Simulation summary

Formula & Space group & System & Theory & V/N [Å3/atom] \\
\hline
CoSi & Pnma & +0.5% uniaxial strain along [010] & SevenNet-0 (machine-learned potential) & 11.8 \\